Calculated properties

DFT-r2SCAN predicts that Na3B3O5(OH)2 [Pnma] has an rms atomic displacement of sodium per Cartesian direction at 298 K of 0.115 Å, an rms atomic displacement of hydrogen per Cartesian direction at 298 K of 0.147 Å, an rms atomic displacement of boron per Cartesian direction at 298 K of 0.093 Å and an rms atomic displacement of oxygen per Cartesian direction at 298 K of 0.107 Å.
DFT-r2SCAN gives TiCu2 [Cmcm] an rms atomic displacement of titanium per Cartesian direction at 298 K of 0.074 Å and an rms atomic displacement of copper per Cartesian direction at 298 K of 0.080 Å.
DFT-r2SCAN gives Cs2AgF4 [Cmce] an rms atomic displacement of cesium per Cartesian direction at 298 K of 0.145 Å, an rms atomic displacement of silver per Cartesian direction at 298 K of 0.111 Å and an rms atomic displacement of fluorine per Cartesian direction at 298 K of 0.160 Å.
r²SCAN+rVV10 gives CuAuAl2Te4 [I-4] an rms atomic displacement of copper per Cartesian direction at 298 K of 0.137 Å, an rms atomic displacement of gold per Cartesian direction at 298 K of 0.169 Å, an rms atomic displacement of aluminum per Cartesian direction at 298 K of 0.111 Å and an rms atomic displacement of tellurium per Cartesian direction at 298 K of 0.110 Å.
DFT-r2SCAN gives Mg3ZnS4 [P-43m] an rms atomic displacement of magnesium per Cartesian direction at 298 K of 0.109 Å, an rms atomic displacement of zinc per Cartesian direction at 298 K of 0.110 Å and an rms atomic displacement of sulfur per Cartesian direction at 298 K of 0.101 Å.
DFT-r2SCAN predicts that alpha-AgSbS2 [C2/c] has an rms atomic displacement of silver per Cartesian direction at 298 K of 0.193 Å, an rms atomic displacement of antimony per Cartesian direction at 298 K of 0.137 Å and an rms atomic displacement of sulfur per Cartesian direction at 298 K of 0.141 Å.
DFT-r2SCAN predicts that cubic PbF2 has an rms atomic displacement of lead per Cartesian direction at 298 K of 0.104 Å and an rms atomic displacement of fluorine per Cartesian direction at 298 K of 0.135 Å.
r²SCAN+U predicts that La2AlVO6 [P2_1/c] has an rms atomic displacement of lanthanum per Cartesian direction at 298 K of 0.069 Å, an rms atomic displacement of aluminum per Cartesian direction at 298 K of 0.058 Å, an rms atomic displacement of vanadium per Cartesian direction at 298 K of 0.054 Å and an rms atomic displacement of oxygen per Cartesian direction at 298 K of 0.081 Å.
DFT-r2SCAN gives Mg2CdO3 [P-3m1] an rms atomic displacement of magnesium per Cartesian direction at 298 K of 0.069 Å, an rms atomic displacement of cadmium per Cartesian direction at 298 K of 0.068 Å and an rms atomic displacement of oxygen per Cartesian direction at 298 K of 0.071 Å.
r²SCAN+rVV10 predicts that K2S3 [Cmc2_1] has an rms atomic displacement of potassium per Cartesian direction at 298 K of 0.151 Å and an rms atomic displacement of sulfur per Cartesian direction at 298 K of 0.138 Å.
DFT-r2SCAN predicts that NdBi2O4Br [P4/mmm] has an rms atomic displacement of neodymium per Cartesian direction at 298 K of 0.078 Å, an rms atomic displacement of bismuth per Cartesian direction at 298 K of 0.079 Å, an rms atomic displacement of oxygen per Cartesian direction at 298 K of 0.087 Å and an rms atomic displacement of bromine per Cartesian direction at 298 K of 0.128 Å.
r²SCAN+U+rVV10 gives WCl3 [P1] an rms atomic displacement of tungsten per Cartesian direction at 298 K of 0.112 Å and an rms atomic displacement of chlorine per Cartesian direction at 298 K of 0.138 Å.
DFT-r2SCAN predicts that Sr3Ge2B6O16 [P-1] has an rms atomic displacement of strontium per Cartesian direction at 298 K of 0.085 Å, an rms atomic displacement of germanium per Cartesian direction at 298 K of 0.066 Å, an rms atomic displacement of boron per Cartesian direction at 298 K of 0.073 Å and an rms atomic displacement of oxygen per Cartesian direction at 298 K of 0.087 Å.
r²SCAN+rVV10 predicts that FrRb2Au3Sb2 [R-3m] has an rms atomic displacement of francium per Cartesian direction at 298 K of 0.172 Å, an rms atomic displacement of rubidium per Cartesian direction at 298 K of 0.160 Å, an rms atomic displacement of gold per Cartesian direction at 298 K of 0.184 Å and an rms atomic displacement of antimony per Cartesian direction at 298 K of 0.148 Å.
r²SCAN+rVV10 gives RbGdSe2 [R-3m] an rms atomic displacement of rubidium per Cartesian direction at 298 K of 0.127 Å, an rms atomic displacement of gadolinium per Cartesian direction at 298 K of 0.090 Å and an rms atomic displacement of selenium per Cartesian direction at 298 K of 0.095 Å.
r²SCAN+rVV10 predicts that CuSn(NH3)2(OH)6 [P-1] has an rms atomic displacement of nitrogen per Cartesian direction at 298 K of 0.134 Å, an rms atomic displacement of hydrogen per Cartesian direction at 298 K of 0.186 Å, an rms atomic displacement of copper per Cartesian direction at 298 K of 0.115 Å, an rms atomic displacement of tin per Cartesian direction at 298 K of 0.095 Å and an rms atomic displacement of oxygen per Cartesian direction at 298 K of 0.122 Å.
DFT-r2SCAN gives GaAl3O6 [R-3] an rms atomic displacement of gallium per Cartesian direction at 298 K of 0.054 Å, an rms atomic displacement of aluminum per Cartesian direction at 298 K of 0.055 Å and an rms atomic displacement of oxygen per Cartesian direction at 298 K of 0.059 Å.
r²SCAN+rVV10 predicts that Ca3Te2S [P-3m1] has an rms atomic displacement of calcium per Cartesian direction at 298 K of 0.102 Å, an rms atomic displacement of tellurium per Cartesian direction at 298 K of 0.095 Å and an rms atomic displacement of sulfur per Cartesian direction at 298 K of 0.096 Å.
r²SCAN+rVV10 gives Pb2Cu3O2(NO3)2(SeO3)2 [Cmc2_1] an rms atomic displacement of lead per Cartesian direction at 298 K of 0.109 Å, an rms atomic displacement of copper per Cartesian direction at 298 K of 0.102 Å, an rms atomic displacement of nitrogen per Cartesian direction at 298 K of 0.134 Å, an rms atomic displacement of selenium per Cartesian direction at 298 K of 0.099 Å and an rms atomic displacement of oxygen per Cartesian direction at 298 K of 0.148 Å.
DFT-r2SCAN predicts that FeZrTe [F-43m] has an rms atomic displacement of iron per Cartesian direction at 298 K of 0.063 Å, an rms atomic displacement of zirconium per Cartesian direction at 298 K of 0.063 Å and an rms atomic displacement of tellurium per Cartesian direction at 298 K of 0.062 Å.
DFT-r2SCAN predicts that Na6Pb3P4S16 [R3m] has an rms atomic displacement of sodium per Cartesian direction at 298 K of 0.203 Å, an rms atomic displacement of lead per Cartesian direction at 298 K of 0.144 Å, an rms atomic displacement of phosphorus per Cartesian direction at 298 K of 0.114 Å and an rms atomic displacement of sulfur per Cartesian direction at 298 K of 0.135 Å.
r²SCAN+rVV10 predicts that Ba3SeS2 [P-3m1] has an rms atomic displacement of barium per Cartesian direction at 298 K of 0.101 Å, an rms atomic displacement of selenium per Cartesian direction at 298 K of 0.105 Å and an rms atomic displacement of sulfur per Cartesian direction at 298 K of 0.107 Å.
DFT-r2SCAN predicts that Al5P3S3 [Pmm2] has an rms atomic displacement of aluminum per Cartesian direction at 298 K of 0.090 Å, an rms atomic displacement of phosphorus per Cartesian direction at 298 K of 0.084 Å and an rms atomic displacement of sulfur per Cartesian direction at 298 K of 0.099 Å.
DFT-r2SCAN gives LaBi2O4I [P4/mmm] an rms atomic displacement of lanthanum per Cartesian direction at 298 K of 0.080 Å, an rms atomic displacement of bismuth per Cartesian direction at 298 K of 0.082 Å, an rms atomic displacement of oxygen per Cartesian direction at 298 K of 0.091 Å and an rms atomic displacement of iodine per Cartesian direction at 298 K of 0.123 Å.